HSE06 hybrid DFT predicts that K2PbZn2S4 in C2/m has a calculated lowest direct bandgap of 2.46 eV, a calculated energy gap including spin-orbit interaction of 2.04 eV and a calculated smallest direct gap including spin–orbit coupling (SOC) of 2.25 eV.
HSE06 hybrid DFT predicts that FeSiP6 in C2/m has a calculated lowest direct bandgap of 0.56 eV, a calculated energy gap including spin-orbit interaction of 0.21 eV and a calculated smallest direct gap including spin–orbit coupling (SOC) of 0.56 eV.
HSE06 hybrid DFT predicts that CrAl in Fd-3m (remark: HSE06's gap comes out well under the semilocal one, so its electrons may have settled in another state) has a calculated lowest direct bandgap of 1.60 eV.
HSE06 hybrid DFT predicts that Am3O4Br in Cmcm has a calculated lowest direct bandgap of 2.61 eV.
HSE06 hybrid DFT gives Fr2SiCl6 in Fm-3m a calculated lowest direct bandgap of 4.69 eV, a calculated energy gap including spin-orbit interaction of 4.66 eV and a calculated smallest direct gap including spin–orbit coupling (SOC) of 4.66 eV.
HSE06 hybrid DFT predicts that Ra2Sc2O5 in Pbam has a calculated lowest direct bandgap of 4.21 eV, a calculated energy gap including spin-orbit interaction of 4.00 eV and a calculated smallest direct gap including spin–orbit coupling (SOC) of 4.20 eV.
HSE06 hybrid DFT gives K2InAlSe4 in I-4 a calculated lowest direct bandgap of 2.86 eV and a calculated energy gap including spin-orbit interaction of 2.83 eV.
HSE06 hybrid DFT gives SrGaMoO5 in C2/c a calculated lowest direct bandgap of 1.62 eV.
HSE06 hybrid DFT gives CsH3P2O6 in P-1 a calculated lowest direct bandgap of 7.34 eV and a calculated energy gap including spin-orbit interaction of 7.28 eV.
HSE06 hybrid DFT gives KY2Ti2O5S2 in P4/mmm a calculated lowest direct bandgap of 0.73 eV.
HSE06 hybrid DFT gives MnGa2O4 in I-4 a calculated lowest direct bandgap of 2.98 eV.
HSE06 hybrid DFT gives InV4Te8 in F-43m a calculated lowest direct bandgap of 0.25 eV.
HSE06 hybrid DFT predicts that CuFeBr2Cl2 in C2 has a calculated lowest direct bandgap of 2.11 eV.
HSE06 hybrid DFT predicts that Ba3CaTe4 in P2/c has a calculated lowest direct bandgap of 2.26 eV, a calculated energy gap including spin-orbit interaction of 1.97 eV and a calculated smallest direct gap including spin–orbit coupling (SOC) of 1.97 eV.
HSE06 hybrid DFT gives K2Mn3Cl8 in R-3m a calculated lowest direct bandgap of 4.99 eV.
r2SCAN+rVV10 gives RaSn2O2(OH)2 in P2_1/m a calculated lowest direct bandgap of 2.46 eV and a calculated energy gap including spin-orbit interaction of 2.28 eV.
HSE06 hybrid DFT gives YbBi2O4I in P4/mmm a calculated lowest direct bandgap of 2.22 eV.
HSE06 hybrid DFT gives Eu6UO12 in R-3 a calculated lowest direct bandgap of 3.27 eV.
HSE06 hybrid DFT predicts that CaYAl3O7 in Cmm2 has a calculated lowest direct bandgap of 6.12 eV and a calculated energy gap including spin-orbit interaction of 5.94 eV.
r2SCAN+rVV10 predicts that C9H6Cd2Cl3N7 in P2_1 has a calculated lowest direct bandgap of 3.54 eV.
r2SCAN+rVV10 gives K2Hg3Ta2S8 in C2 a calculated lowest direct bandgap of 1.72 eV and a calculated energy gap including spin-orbit interaction of 1.61 eV.
HSE06 hybrid DFT predicts that CaYbSbI in R3m has a calculated lowest direct bandgap of 1.70 eV, a calculated energy gap including spin-orbit interaction of 1.05 eV and a calculated smallest direct gap including spin–orbit coupling (SOC) of 1.21 eV.
HSE06 hybrid DFT predicts that BaSi2B2O8 in Pnma has a calculated lowest direct bandgap of 7.55 eV and a calculated energy gap including spin-orbit interaction of 7.53 eV.
HSE06 hybrid DFT gives BYF (BaY2F8) in I-42m a calculated lowest direct bandgap of 9.24 eV and a calculated energy gap including spin-orbit interaction of 9.15 eV.